Simulation summary

According to transition-state theory on rev-vdW-DF2//r²SCAN+rVV10, the reaction C2H5O* + H2 → EtOH + H* at a full inhibitor layer of ethanol (bound by EtOH → C2H5O* + ½ H2; 5.4 per nm²) on bare Co(0001) (1.47 nm² cell, gas at 10 Pa) (remark: r2SCAN+rVV10 missed its lab check on layers' densities and losses) has a log10 k_r (reverse reaction, k_r in s⁻¹) at 250 °C of 5.6 and a log10 of the reactive uptake coefficient at 250 °C of -7.6.

At the r²SCAN+rVV10 level, the reaction Ru(cymene)(chd) → Ru(cymene)* + chd* (Ru(cymene)(chd) = (1,3-cyclohexadiene)(p-cymene)ruthenium) at a full inhibitor layer of bis(dimethylamino)dimethylsilane (bound by SiMe2(NMe2)2 → SiC4H12N* + C2H6N*; 1.1 per nm²), less one molecule per cell, on clean (100) surface of TiN (lateral cell area: 1.78 nm²) (remark: not checked against measurements) shows an energy of the transition state with respect to the separated reactants of -0.09 eV, a barrier height measured from the adsorbed state of 1.27 eV and an E(adsorbed products) − E(separated reactants) of -1.99 eV.

According to r²SCAN+rVV10, a full inhibitor layer of butanethiol (bound by BuSH → C4H9S* + H*, opening a bond of the surface) on Si₀.₅Ge₀.₅(100) with OH on the Si end and H on the Ge end of each dimer, placed on alternate sides of the row (1.22 nm² supercell, coverage of 1.6 molecules/nm²) (remark: one more molecule would fit; this layer may not form) has an absolute energy of the slab's highest occupied level (vs. vacuum) of -4.44 eV and a lowest unoccupied level of the slab relative to vacuum of -2.86 eV.

According to transition-state theory on optB88-vdW//r²SCAN+rVV10, the reaction CoCp2 → C10H9Co* + H* (by C-H scission; CoCp2 = bis(cyclopentadienyl)cobalt) at a full inhibitor layer of acetic acid (bound by AcOH → C2H3O2* + ½ H2; 7.6 per nm²), less one molecule per cell, on bare Ru(0001) surface (A = 1.57 nm², P = 10 Pa) (remark: not checked against measurements; assumes that the H is carried off; with estimated vibrations) has a log10(r_net / s⁻¹) per site at 150 °C, competing reactions neglected of -19.9, a log10(r_net / s⁻¹) per site at 250 °C, competing reactions neglected of -16.4 and a log10(r_net / s⁻¹) per site at 350 °C, competing reactions neglected of -13.7.

According to transition-state theory on r²SCAN+rVV10, the reaction C3H9OSi* + H* → C3H10OSi at a full inhibitor layer of (dimethylamino)trimethylsilane (bound by SiMe3(NMe2) + H* → SiC3H9* + C2H7N; 3.1 per nm²) on hydroxylated (1̄11) surface of monoclinic HfO₂ with terminal and bridging OH coverages of 2.3 and 2.3 nm⁻², respectively (lateral cell area: 1.31 nm²) (remark: this method missed its lab check on layers' densities and losses; a lower path may exist; the loss may only thin the layer) has a log10(r_net / s⁻¹) per site at 150 °C, competing reactions neglected of -2.9, a log10(r_net / s⁻¹) per site at 250 °C, competing reactions neglected of 1.3, a log10(r_net / s⁻¹) per site at 350 °C, competing reactions neglected of 4.1 and a log10(r_net / s⁻¹) per site at 450 °C, competing reactions neglected of 6.1.

At the transition-state theory on r²SCAN+rVV10 level, the reaction Ru(acac)3 → Ru(acac)2* + acac* (Ru(acac)3 = tris(acetylacetonato)ruthenium) on bare Pt(111) surface (A = 1.67 nm², P = 10 Pa) (remark: this method missed its lab check on sticking probabilities; a higher saddle may lie on the way; a structure isn't fully relaxed; its electronic state is in doubt; the saddle may be that of another motion) shows a log10 k_r (reverse reaction, k_r in s⁻¹) at 250 °C of 5.5.

According to rev-vdW-DF2//r²SCAN+rVV10, the reaction [C6H5N]H* + MoO2(acac)2 → [C6H5N]MoO2(acac)* + Hacac (MoO2(acac)2 = bis(acetylacetonato)dioxomolybdenum) at a full inhibitor layer of aniline (bound by aniline + OH* → C6H6N* + H2O; 4.5 per nm²) on amorphous Al₂O₃ film surface with an areal OH density of 7.2/nm² (lateral cell area: 1.11 nm²) (remark: not checked against measurements; crowded by its periodic images; from a constrained structure, not a true saddle; one patch of a glass that a learned potential made; the slab has a lower form) has a barrier height measured from the adsorbed state of 4.84 eV.

At the transition-state theory on rev-vdW-DF2//r²SCAN+rVV10 level, the reaction Mo(CO)6 → Mo(CO)5* + CO* at a full inhibitor layer of diethyl sulfide (bound by Et2S → C2H5S* + C2H5*; 2.6 per nm²) on bare Mo(110) surface (A = 1.54 nm², P = 10 Pa) (remark: not checked against measurements; from a constrained structure, not a true saddle; other bonds change too; the inhibitors move aside, over an unknown barrier; the top may be a constrained point on the way into the layer; with estimated vibrations) shows a log10(r_net / s⁻¹) per site at 150 °C, competing reactions neglected of -15.2, a log10(r_net / s⁻¹) per site at 250 °C, competing reactions neglected of -12.9 and a log10(r_net / s⁻¹) per site at 350 °C, competing reactions neglected of -11.4.